DFT results

Q: What does r²SCAN with a full core hole give for an O atom (of a hydroxyl; neighbours Ga at 2.04 Å (which has 5 O), Zn at 2.16 Å (5 O), In at 2.18 Å (6 O); H at 1.001 Å; 1.0 Å from the defect) at interstitial H (charge +1; as a hydroxyl; nearest metals Zn at 2.3 Å, Ga at 2.4 Å, Zn at 2.4 Å, In at 2.6 Å and Zn at 2.7 Å) in amorphous InGaZnO4 quenched at 3 K/ps (smeared by 1 eV, energy axis anchored to the peak position measured for ZnO) (remark: not checked against measurements; a learned potential made the glass)?
A: The σ_abs at the only O K-edge peak is 1.29 Mb.

Task: estimate the r²SCAN with half a core hole result for an O atom (neighbours Zn at 2.05 Å (which has 4 O), In at 2.06 Å (4 O), In at 2.16 Å (6 O), In at 2.24 Å (5 O)) in amorphous indium zinc oxide with an atomic In:Zn ratio of 2:1 (defect-free, melt-quenched sample 1, broadened by 1 eV, energy scale aligned to the experimental peak of ZnO) (remark: not checked against measurements; a learned potential made the glass).
Answer: absolute height of the 1st of 3 peaks in the oxygen K-edge absorption spectrum 0.73 Mb, cross section at the 2nd of 3 maxima in the O K-edge NEXAFS 0.94 Mb and O K-edge NEXAFS cross section at the 3rd of 3 maxima 1.05 Mb

Task: estimate the r²SCAN with a full core hole result for an O atom (neighbours Ga at 1.80 Å (which has 4 O), Ga at 2.03 Å (3 O), In at 2.11 Å (5 O); 3.17 Å from the defect) at an O vacancy (charge 0; the missing O was bonded to 1 In and 3 Ga; nearest metals Ga at 1.5 Å, Ga at 2.0 Å, Ga at 2.4 Å, In at 2.5 Å and Ga at 3.2 Å) in amorphous In-Ga-Zn oxide (In:Ga:Zn = 1:4:1) (1 eV broadening, energy scale calibrated to ZnO's measured peak) (remark: not checked against measurements; a learned potential made the glass).
Answer: absolute height of the 1st of 3 peaks in the oxygen K-edge absorption spectrum 0.84 Mb, cross section at the 2nd of 3 maxima in the O K-edge NEXAFS 1.05 Mb and O K-edge NEXAFS cross section at the 3rd of 3 maxima 0.43 Mb

Q: What does LAK with a full core hole on r²SCAN geometries give for an O atom (neighbours Ga at 1.83 Å (which has 5 O), Ga at 1.92 Å (5 O), In at 2.27 Å (6 O), In at 2.50 Å (6 O)) in amorphous In-Ga-Zn oxide (In:Ga:Zn = 1:2:1) (defect-free, quenched sample 7, 1 eV broadening, energy scale calibrated to ZnO's measured peak) (remark: not checked against measurements; a learned potential made the glass)?
A: The absolute height of the 1st of 4 peaks in the oxygen K-edge absorption spectrum is 1.17 Mb, the cross section at the 2nd of 4 maxima in the O K-edge NEXAFS is 0.67 Mb, the O K-edge NEXAFS cross section at the 3rd of 4 maxima is 0.77 Mb and the O K-edge XAS intensity at the top of peak 4 of 4 (as a cross section) is 0.66 Mb.

Q: What does LAK with a full core hole on r²SCAN geometries give for an O atom (neighbours Ga at 1.78 Å (which has 4 O), Ga at 1.78 Å (4 O)) in amorphous indium gallium oxide with an atomic In:Ga ratio of 1:5 (defect-free, melt-quenched sample 6, broadened by 1 eV, energy scale aligned to the experimental peak of ZnO) (remark: not checked against measurements; a learned potential made the glass)?
A: The absolute height of the 1st of 4 peaks in the oxygen K-edge absorption spectrum is 0.89 Mb, the cross section at the 2nd of 4 maxima in the O K-edge NEXAFS is 0.85 Mb, the O K-edge NEXAFS cross section at the 3rd of 4 maxima is 0.81 Mb and the O K-edge XAS intensity at the top of peak 4 of 4 (as a cross section) is 0.49 Mb.

Task: estimate the r²SCAN with a full core hole result for an O atom (of a hydroxyl; neighbours Ga at 1.89 Å (which has 4 O), Ga at 1.90 Å (4 O); H at 0.991 Å; 0.99 Å from the defect) at interstitial H (charge +1; as a hydroxyl; nearest metals Ga at 2.4 Å, Ga at 2.5 Å, Ga at 2.7 Å, Ga at 3.1 Å and Ga at 3.4 Å) in amorphous gallium zinc oxide with an atomic Ga:Zn ratio of 5:1 (smeared by 1 eV, energy axis anchored to the peak position measured for ZnO) (remark: not checked against measurements; a learned potential made the glass; includes a lasting rearrangement of the glass).
Answer: absolute height of the 1st of 3 peaks in the oxygen K-edge absorption spectrum 1.13 Mb, cross section at the 2nd of 3 maxima in the O K-edge NEXAFS 1.41 Mb and O K-edge NEXAFS cross section at the 3rd of 3 maxima 0.53 Mb

Q: What does r²SCAN with a full core hole give for an O atom (neighbours Zn at 1.94 Å (which has 4 O), Ga at 1.95 Å (5 O), Zn at 2.00 Å (5 O), Zn at 2.06 Å (5 O)) in amorphous gallium zinc oxide with an atomic Ga:Zn ratio of 1:2 (defect-free, melt-quenched sample 3, broadened by 1 eV, energy scale aligned to the experimental peak of ZnO) (remark: not checked against measurements; a learned potential made the glass)?
A: The absolute height of the 1st of 2 peaks in the oxygen K-edge absorption spectrum is 1.23 Mb and the cross section at the 2nd of 2 maxima in the O K-edge NEXAFS is 0.76 Mb.

Task: estimate the LAK with a full core hole on r²SCAN geometries result for an O atom (of a hydroxyl; neighbours Ga at 1.93 Å (which has 5 O), Zn at 2.08 Å (5 O), Zn at 2.16 Å (5 O); H at 0.973 Å; 0.97 Å from the defect) at interstitial H (charge +1; as a hydroxyl; nearest metals Zn at 2.4 Å, Ga at 2.4 Å, Ga at 2.5 Å, Zn at 2.6 Å and Ga at 2.7 Å) in amorphous gallium zinc oxide with an atomic Ga:Zn ratio of 2:1 (smeared by 1 eV, energy axis anchored to the peak position measured for ZnO) (remark: not checked against measurements; a learned potential made the glass).
Answer: absolute height of the 1st of 2 peaks in the oxygen K-edge absorption spectrum 1.84 Mb and cross section at the 2nd of 2 maxima in the O K-edge NEXAFS 1.00 Mb

Q: What does r²SCAN with half a core hole give for an O atom (neighbours In at 2.06 Å (which has 6 O), In at 2.06 Å (5 O), In at 2.17 Å (6 O)) in amorphous In-Ga oxide (In:Ga = 3:1) (defect-free, quenched sample 8, 1 eV broadening, energy scale calibrated to ZnO's measured peak) (remark: not checked against measurements; a learned potential made the glass)?
A: The absolute height of the 1st of 2 peaks in the oxygen K-edge absorption spectrum is 1.04 Mb and the cross section at the 2nd of 2 maxima in the O K-edge NEXAFS is 1.01 Mb.

Task: estimate the r²SCAN with half a core hole result for an O atom (neighbours Ga at 1.86 Å (which has 6 O), Ga at 1.96 Å (6 O), In at 2.10 Å (6 O), Ga at 2.16 Å (5 O)) in amorphous indium gallium oxide with an atomic In:Ga ratio of 1:2 (defect-free, melt-quenched sample 1, broadened by 1 eV, energy scale aligned to the experimental peak of ZnO) (remark: not checked against measurements; a learned potential made the glass).
Answer: absolute height of the 1st of 3 peaks in the oxygen K-edge absorption spectrum 0.87 Mb, cross section at the 2nd of 3 maxima in the O K-edge NEXAFS 1.09 Mb and O K-edge NEXAFS cross section at the 3rd of 3 maxima 0.97 Mb

Q: What does r²SCAN with a full core hole give for an O atom (neighbours Ga at 1.96 Å (which has 4 O), Ga at 2.02 Å (5 O), In at 2.19 Å (6 O), In at 2.35 Å (6 O)) in amorphous In-Ga-Zn-O (In:Ga:Zn = 2:3:1) (defect-free, melt-quenched sample 3, broadened by 1 eV, energy scale aligned to the experimental peak of ZnO) (remark: not checked against measurements; a learned potential made the glass)?
A: The absolute height of the 1st of 2 peaks in the oxygen K-edge absorption spectrum is 1.37 Mb and the cross section at the 2nd of 2 maxima in the O K-edge NEXAFS is 0.83 Mb.

Q: What does LAK with a full core hole on r²SCAN geometries give for the mean spectrum of 8 random O atoms in amorphous indium gallium oxide with an atomic In:Ga ratio of 2:1 (defect-free, melt-quenched sample 6, broadened by 1 eV, energy scale aligned to the experimental peak of ZnO) (remark: not checked against measurements; a learned potential made the glass)?
A: The absolute height of the 1st of 2 peaks in the oxygen K-edge absorption spectrum is 0.96 Mb and the cross section at the 2nd of 2 maxima in the O K-edge NEXAFS is 0.72 Mb.

Task: estimate the LAK with a full core hole on r²SCAN geometries result for the mean spectrum of 8 random O atoms in amorphous indium zinc oxide with an atomic In:Zn ratio of 5:1 (defect-free, melt-quenched sample 5, broadened by 1 eV, energy scale aligned to the experimental peak of ZnO) (remark: not checked against measurements; a learned potential made the glass).
Answer: absolute height of the 1st of 2 peaks in the oxygen K-edge absorption spectrum 0.92 Mb and cross section at the 2nd of 2 maxima in the O K-edge NEXAFS 0.61 Mb

Q: What does LAK with a full core hole on r²SCAN geometries give for an O atom (neighbours Zn at 1.97 Å (which has 4 O), In at 2.18 Å (5 O), In at 2.20 Å (6 O), In at 2.25 Å (6 O)) in amorphous In-Ga-Zn-O (In:Ga:Zn = 5:1:3) (defect-free, melt-quenched sample 5, broadened by 1 eV, energy scale aligned to the experimental peak of ZnO) (remark: not checked against measurements; a learned potential made the glass)?
A: The absolute height of the 1st of 3 peaks in the oxygen K-edge absorption spectrum is 0.88 Mb, the cross section at the 2nd of 3 maxima in the O K-edge NEXAFS is 0.85 Mb and the O K-edge NEXAFS cross section at the 3rd of 3 maxima is 0.86 Mb.

Q: What does LAK with a full core hole on r²SCAN geometries give for an O atom (neighbours Ga at 1.91 Å (which has 5 O), In at 2.08 Å (5 O), In at 2.13 Å (5 O)) in amorphous indium gallium oxide with an atomic In:Ga ratio of 1:1 (defect-free, melt-quenched sample 5, broadened by 1 eV, energy scale aligned to the experimental peak of ZnO) (remark: not checked against measurements; a learned potential made the glass)?
A: The absolute height of the 1st of 3 peaks in the oxygen K-edge absorption spectrum is 0.73 Mb, the cross section at the 2nd of 3 maxima in the O K-edge NEXAFS is 0.84 Mb and the O K-edge NEXAFS cross section at the 3rd of 3 maxima is 0.68 Mb.

Task: estimate the r²SCAN with half a core hole result for an O atom (neighbours Ga at 1.84 Å (which has 4 O), Zn at 2.03 Å (4 O), In at 2.17 Å (6 O), In at 2.20 Å (6 O)) in amorphous In-Ga-Zn-O (In:Ga:Zn = 2:1:3) (defect-free, melt-quenched sample 3, broadened by 1 eV, energy scale aligned to the experimental peak of ZnO) (remark: not checked against measurements; a learned potential made the glass).
Answer: absolute height of the 1st of 3 peaks in the oxygen K-edge absorption spectrum 1.02 Mb, cross section at the 2nd of 3 maxima in the O K-edge NEXAFS 1.09 Mb and O K-edge NEXAFS cross section at the 3rd of 3 maxima 0.49 Mb